At the r2SCAN+rVV10 level, a surface Ge atom (bonded to H, 2 Si and Ge; 1.6 Å below the surface's top heavy atom; one of 2 alike) of dimer-reconstructed Si0.5Ge0.5(100) bearing OH on Si and H on Ge in all dimers, in an alternating left-right pattern along the row (remark: one random arrangement of the alloy) shows a r(Ge-H) of 1.54 Å, a minimum Ge–Si bond length of 2.40 Å, a Ge-Si bond length (max) of 2.47 Å and a bond length d(Ge-Ge) of 2.44 Å.